{"formula": "zinc-blende silicon carbide", "case": "substitutional Re on the C site (ReC), with the pure elements as reservoirs", "xc": "rev-vdW-DF2 with HSE06 band edges", "remark": "not converged with the cell's size; not checked against measurements", "formation energy for EF in the middle of the band gap [eV]": 7.42, "favoured charge state with the Fermi energy at the middle of the band gap [e]": 1}
{"formula": "InAl7N8", "sg": "Cm", "case": "substitutional W on the Al site (WAl), an ordered alloy, on the 4b site with 4 N neighbours at a mean 1.90 Å, with the pure elements as reservoirs", "xc": "r2SCAN with HSE06 band edges", "remark": "not checked against measurements", "formation energy for EF in the middle of the band gap [eV]": 4.57, "favoured charge state with the Fermi energy at the middle of the band gap [e]": 2}
{"formula": "zircon (ZrSiO4)", "case": "substitutional Gd on the Si site (GdSi), with the pure elements as reservoirs", "xc": "r2SCAN with HSE06 band edges", "remark": "not converged with the cell's size; the guest's 4f shell is frozen; not checked against measurements", "formation energy for EF in the middle of the band gap [eV]": 3.53, "favoured charge state with the Fermi energy at the middle of the band gap [e]": -1}
{"formula": "t-zirconium dioxide", "case": "Ni interstitial defect (Ni(i)), with the pure elements as reservoirs", "xc": "HSE06", "remark": "a lower state may be missing; a hybrid suits this metal reservoir poorly; not checked against measurements", "formation energy for EF in the middle of the band gap [eV]": 1.26, "favoured charge state with the Fermi energy at the middle of the band gap [e]": 2, "E_f(q = +4, EF = E_VBM) [eV]": -7.19, "E_f(q = +3, EF = E_VBM) [eV]": -5.86, "E_f(q = +2, EF = E_VBM) [eV]": -4.48, "E_f(q = +1, EF = E_VBM) [eV]": -0.82}
{"formula": "alpha-SnO", "sg": "P4/nmm", "case": "Pt on Sn's site, with the pure elements as reservoirs", "xc": "r2SCAN+rVV10 with HSE06 band edges", "remark": "an unsure finite-size correction; not checked against measurements", "formation energy for EF in the middle of the band gap [eV]": 2.93, "favoured charge state with the Fermi energy at the middle of the band gap [e]": 0.00}
{"formula": "rutile titania", "case": "substitutional Mo on the Ti site (MoTi), with the pure elements as reservoirs", "xc": "HSE06", "remark": "a hybrid suits this metal reservoir poorly; not checked against measurements", "formation energy for EF in the middle of the band gap [eV]": 2.82, "favoured charge state with the Fermi energy at the middle of the band gap [e]": 2, "E_f(q = +2, EF = E_VBM) [eV]": -0.58, "E_f(q = +1, EF = E_VBM) [eV]": 1.59, "E_f(q = 0, EF = E_VBM) [eV]": 4.13, "E_f(q = -1, EF = E_VBM) [eV]": 6.91}
{"formula": "zinc-blende boron nitride", "case": "substitutional S on the N site (SN), with the pure elements as reservoirs", "xc": "rev-vdW-DF2 with HSE06 band edges", "remark": "not converged with the cell's size; not checked against measurements", "formation energy for EF in the middle of the band gap [eV]": 5.98, "favoured charge state with the Fermi energy at the middle of the band gap [e]": 1}
{"formula": "molybdenite (molybdenum disulphide)", "sg": "P63/mmc", "case": "Pd interstitial defect (Pd(i)), with the pure elements as reservoirs", "xc": "HSE06", "remark": "a lower state may be missing; a hybrid suits this metal reservoir poorly; not checked against measurements", "formation energy for EF in the middle of the band gap [eV]": 1.02, "favoured charge state with the Fermi energy at the middle of the band gap [e]": 0.00, "E_f(q = 0, EF = E_VBM) [eV]": 1.02}
{"formula": "c-indium(III) oxide", "case": "substitutional Rh on the In site (RhIn), on the 8a site with 6 O neighbours at a mean 2.18 Å, with the pure elements as reservoirs", "xc": "HSE06", "remark": "a hybrid suits this metal reservoir poorly; not checked against measurements", "formation energy for EF in the middle of the band gap [eV]": 1.78, "favoured charge state with the Fermi energy at the middle of the band gap [e]": 1, "E_f(q = +4, EF = E_VBM) [eV]": -0.03, "E_f(q = +2, EF = E_VBM) [eV]": -0.03, "E_f(q = +1, EF = E_VBM) [eV]": 0.48, "E_f(q = 0, EF = E_VBM) [eV]": 1.87}
{"formula": "HfZrO4", "sg": "Cmmm", "case": "C on O's site, on the 4g site with 1 Hf + 2 Zr neighbours at a mean 2.10 Å, with the pure elements as reservoirs", "xc": "rev-vdW-DF2 with HSE06 band edges", "remark": "not checked against measurements", "formation energy for EF in the middle of the band gap [eV]": 8.85, "favoured charge state with the Fermi energy at the middle of the band gap [e]": 4}
{"formula": "Dy2O3", "sg": "Ia-3", "case": "interstitial N, with the pure elements as reservoirs", "xc": "r2SCAN with HSE06 band edges", "remark": "a lower state may be missing; the guest's 4f shell is frozen; not checked against measurements", "formation energy for EF in the middle of the band gap [eV]": 3.91, "favoured charge state with the Fermi energy at the middle of the band gap [e]": 0.00}
{"formula": "alpha-gallium(III) oxide", "case": "Mo interstitial defect (Mo(i)), with the pure elements as reservoirs", "xc": "rev-vdW-DF2 with HSE06 band edges", "remark": "a lower state may be missing; an unsure finite-size correction; the guest may have taken a host atom's site; not checked against measurements", "formation energy for EF in the middle of the band gap [eV]": 1.63, "favoured charge state with the Fermi energy at the middle of the band gap [e]": 4}
{"formula": "GaAl7N8", "sg": "Cm", "case": "substitutional As on the Ga site (AsGa), an ordered alloy, with the pure elements as reservoirs", "xc": "r2SCAN with HSE06 band edges", "remark": "not checked against measurements", "formation energy for EF in the middle of the band gap [eV]": 3.52, "favoured charge state with the Fermi energy at the middle of the band gap [e]": 2}
{"formula": "tetragonal BTO", "case": "substitutional N on the O site (NO), on the 2c site with 2 Ti neighbours at a mean 1.99 Å, with the pure elements as reservoirs", "xc": "HSE06", "remark": "the perfect host is probably unstable at 0 K; not checked against measurements", "formation energy for EF in the middle of the band gap [eV]": 4.91, "favoured charge state with the Fermi energy at the middle of the band gap [e]": -1, "E_f(q = +4, EF = E_VBM) [eV]": -0.61, "E_f(q = +3, EF = E_VBM) [eV]": 0.54, "E_f(q = +2, EF = E_VBM) [eV]": 1.91, "E_f(q = -1, EF = E_VBM) [eV]": 6.59}
{"formula": "PZT 50/50 (Pb2ZrTiO6)", "sg": "R3m", "case": "substitutional Cl on the O site (ClO), on the 9b site with 1 Ti + 1 Zr neighbours at a mean 2.05 Å, with the pure elements as reservoirs", "xc": "r2SCAN with HSE06 band edges", "remark": "not converged with the cell's size; not checked against measurements", "formation energy for EF in the middle of the band gap [eV]": 2.10, "favoured charge state with the Fermi energy at the middle of the band gap [e]": 1}
{"formula": "rhombohedral yttrium oxyfluoride", "sg": "R-3m", "case": "substitutional H on the F site (HF), with the pure elements as reservoirs", "xc": "r2SCAN with HSE06 band edges", "remark": "not checked against measurements", "formation energy for EF in the middle of the band gap [eV]": 5.23, "favoured charge state with the Fermi energy at the middle of the band gap [e]": 0.00}
{"formula": "cubic STO", "case": "substitutional Si on the Sr site (SiSr), with the pure elements as reservoirs", "xc": "HSE06", "remark": "the perfect host is probably unstable at 0 K; not checked against measurements", "formation energy for EF in the middle of the band gap [eV]": 1.67, "favoured charge state with the Fermi energy at the middle of the band gap [e]": 2, "E_f(q = +2, EF = E_VBM) [eV]": -1.66, "E_f(q = 0, EF = E_VBM) [eV]": 4.84}
{"formula": "silicon (Si)", "case": "substitutional Ti (TiSi), with the pure elements as reservoirs", "xc": "HSE06", "remark": "a hybrid suits this metal reservoir poorly; not checked against measurements", "formation energy for EF in the middle of the band gap [eV]": 2.14, "favoured charge state with the Fermi energy at the middle of the band gap [e]": 0.00, "E_f(q = 0, EF = E_VBM) [eV]": 2.14}
{"formula": "CuAu-ordered GaAlAs2", "sg": "P-4m2", "case": "Zn on Al's site, an ordered alloy, with the pure elements as reservoirs", "xc": "r2SCAN with HSE06 band edges", "remark": "not checked against measurements", "formation energy for EF in the middle of the band gap [eV]": 0.70, "favoured charge state with the Fermi energy at the middle of the band gap [e]": -1}
{"formula": "indium(III) phosphide (InP)", "case": "B interstitial defect (B(i)), with the pure elements as reservoirs", "xc": "rev-vdW-DF2 with HSE06 band edges", "remark": "a lower state may be missing; not checked against measurements", "formation energy for EF in the middle of the band gap [eV]": 3.26, "favoured charge state with the Fermi energy at the middle of the band gap [e]": 1}
{"formula": "Al7BN8", "sg": "Cm", "case": "substitutional Ta on the B site (TaB), an ordered alloy, with the pure elements as reservoirs", "xc": "r2SCAN with HSE06 band edges", "remark": "not converged with the cell's size; not checked against measurements", "formation energy for EF in the middle of the band gap [eV]": -0.54, "favoured charge state with the Fermi energy at the middle of the band gap [e]": 2}
{"formula": "orthorhombic tantalum(V) nitride", "case": "substitutional Si on the N site (SiN), on the 8f site with 4 Ta neighbours at a mean 2.12 Å, with the pure elements as reservoirs", "xc": "r2SCAN with HSE06 band edges", "remark": "a lower state may be missing; an unsure finite-size correction; not checked against measurements", "formation energy for EF in the middle of the band gap [eV]": -0.40, "favoured charge state with the Fermi energy at the middle of the band gap [e]": 7}
{"formula": "zinc-blende GeSi", "case": "substitutional Ba on the Si site (BaSi), with the pure elements as reservoirs", "xc": "HSE06", "remark": "not converged with the cell's size; not checked against measurements", "formation energy for EF in the middle of the band gap [eV]": 2.97, "favoured charge state with the Fermi energy at the middle of the band gap [e]": 0.00, "E_f(q = 0, EF = E_VBM) [eV]": 2.97, "E_f(q = -1, EF = E_VBM) [eV]": 3.71, "E_f(q = -2, EF = E_VBM) [eV]": 4.66}
{"formula": "aluminum antimonide (AlSb)", "case": "substitutional Si on the Sb site (SiSb), with the pure elements as reservoirs", "xc": "rev-vdW-DF2 with HSE06 band edges", "remark": "not checked against measurements", "formation energy for EF in the middle of the band gap [eV]": 0.53, "favoured charge state with the Fermi energy at the middle of the band gap [e]": -1}